Calculated properties

Task: estimate the ωB97M-V//PBE0-D3(BJ) result for the gas-phase reaction [NiBr2]2 → 2 NiBr2 (remark: not checked against measurements; spin-contaminated; a ground state's spin is unsure).
Answer: 298 K dissociation enthalpy 128.7 kJ/mol, ΔG<sub>r</sub> at 298 K and 1 bar 84 kJ/mol, ΔG<sub>r</sub> at 500 K and 1 bar 53 kJ/mol and ΔG<sub>r</sub> at 700 K and 1 bar 22 kJ/mol

Task: estimate the r2SCAN-D4//PBE0-D3(BJ) result for the gas-phase reaction [Sb(OSiMe3)3]2 → 2 Sb(OSiMe3)3 (remark: not checked against measurements; the dimer is a loose pair).
Answer: 298 K dissociation enthalpy 58.9 kJ/mol

Task: estimate the PBE0-D3(BJ) result for the gas-phase reaction [ScBr3]2 → 2 ScBr3 (remark: not checked against measurements).
Answer: 298 K dissociation enthalpy 191.2 kJ/mol and reaction entropy change at 298 K, 1 bar 179 J/(mol K)

Task: estimate the ωB97M(2)//PBE0-D3(BJ) result for the gas-phase reaction [CaBr2]2 → 2 CaBr2 (remark: not checked against measurements).
Answer: 298 K dissociation enthalpy 207.5 kJ/mol

Q: What does r2SCAN-D4//PBE0-D3(BJ) give for the gas-phase reaction [GaMe2(NMe2)]2 → 2 GaMe2(NMe2) (remark: not checked against measurements)?
A: The 298 K dissociation enthalpy is 182.8 kJ/mol.

Task: estimate the CCSD(T)//PBE0-D3(BJ) result for the gas-phase reaction [Li(OH)]2 → 2 Li(OH) (remark: not checked against measurements).
Answer: 298 K dissociation enthalpy 258.0 kJ/mol

Task: estimate the PBE0-D3(BJ) result for the gas-phase reaction [Sn(OH)2]2 → 2 Sn(OH)2 (remark: not checked against measurements).
Answer: 298 K dissociation enthalpy 146.7 kJ/mol and reaction entropy change at 298 K, 1 bar 175 J/(mol K)

Q: What does ωB97M(2)//PBE0-D3(BJ) give for the gas-phase reaction [AlH3]2 → 2 AlH3 (remark: not checked against measurements)?
A: The 298 K dissociation enthalpy is 142.3 kJ/mol.

Q: What does PBE0-D3(BJ) give for the gas-phase reaction [InCl2(OAc)]2 → 2 InCl2(OAc) (remark: not checked against measurements)?
A: The 298 K dissociation enthalpy is 98.7 kJ/mol and the reaction entropy change at 298 K, 1 bar is 188 J/(mol K).

Q: What does ωB97M-V//PBE0-D3(BJ) give for the gas-phase reaction [In(NCO)3]2 → 2 In(NCO)3 (remark: not checked against measurements)?
A: The 298 K dissociation enthalpy is 173.4 kJ/mol, the ΔG<sub>r</sub> at 298 K and 1 bar is 121 kJ/mol, the ΔG<sub>r</sub> at 500 K and 1 bar is 83 kJ/mol and the ΔG<sub>r</sub> at 700 K and 1 bar is 46 kJ/mol.

Q: What does rev-vdW-DF2//PBE0-D3(BJ) give for the gas-phase reaction Mo2O2Cl8 → 2 MoOCl4 (remark: not checked against measurements)?
A: The Δ<sub>diss</sub>H(298 K) is 27.6 kJ/mol.

Q: What does PBE0-D3(BJ) give for the gas-phase reaction [B(OtBu)3]2 → 2 B(OtBu)3 (remark: not checked against measurements; the dimer is a loose pair)?
A: The 298 K dissociation enthalpy is 26.8 kJ/mol and the reaction entropy change at 298 K, 1 bar is 192 J/(mol K).